Computed values

formula	space group	system	theory	calculated widest gap near the Fermi level [eV]	calculated gap between filled and empty levels [eV]	net spin moment of the cell [μB]	largest spin moment on one atom [μB]
monoclinic CaHfSiO$_5$	C2/c	B incorporated on the Si sublattice, 1 of 4 replaced	HSE06	4.622	2.091	1	0.809